{"formula": "alpha-cristobalite SiO2 (101) surface, single silanol coverage 4.9 /nm²", "case": "reaction O-SiH(NMe2)2* + O3 → O-Si(NMe2)2(OOOH)* (oxidant's insertion; following O-H* + SiH(NMe2)3 → O-SiH(NMe2)2* + HNMe2; the grafted Si is bonded to one O of the surface), cell cross-section 1.63 nm² parallel to the surface", "xc": "r2SCAN+rVV10", "remark": "not checked against measurements; one determinant describes ozone poorly", "activation energy from the adsorbed state [eV]": 0.44, "ΔETS with reactants at infinite separation as reference [eV]": -0.21, "barrier for the reverse reaction [eV]": 3.61}
{"formula": "Si(100)-(2×1)-H with singly H-terminated dimer atoms", "case": "reaction Si-H* + Hf(NEtMe)4 → Si-NEtMe* + HfH(NEtMe)3 (ligand's swap with surface hydrogen), cell cross-section 1.18 nm² parallel to the surface", "xc": "r2SCAN+rVV10", "remark": "not checked against measurements; crowded by its periodic images", "activation energy from the adsorbed state [eV]": 0.96, "ΔETS with reactants at infinite separation as reference [eV]": 0.13, "reverse barrier height with respect to the products in their adsorbed state [eV]": 0.54}